Computed values

With r2SCAN+D4, we obtain for Ge2As2Te5 (#164) an E_exf per unit area of 16.9 meV/Å^2.
With r²SCAN, we obtain for Hf2Pd3Zn (#164) a V/N of 16.9 Å3/atom.
Calculations on Ba2W2N5 (#12) with r²SCAN yield a density ρ of 7.79 g/cm³, a formation energy ΔE_cp relative to the most competing phases of -36 meV atom⁻¹, a cohesion energy of 5.80 eV/atom and a density of states at the Fermi level of 0.12 per eV per atom.
With RPBE, we obtain for a (10-2)-oriented FeCo6Ga3 surface (#11) (remark: on (10−2), C next to Fe, O to Co, Fe and Ga) a RPBE dissociative adsorption energy of CO2 (adjacent fragments) of 0.01 eV.
Calculations on LaSb (P4/mmm) with r2SCAN+rVV10 yield a net spin moment of 0.00 μB/atom.
With r2SCAN+rVV10, we obtain for CsAgPSe3 (P21/c) a V/N of 29.4 Å3/atom.
With r2SCAN, against HSE06's band edges, we obtain for a Cl_i center in Sn3GeO8 (#71) a donor depth below E_c of 0.84 eV and a depth of the deepest CTL from the closest band edge of 0.84 eV.
With r²SCAN, we obtain for a (20-1)-oriented Gd2PdGe2 surface (#12) an electron work function of 3.02 eV.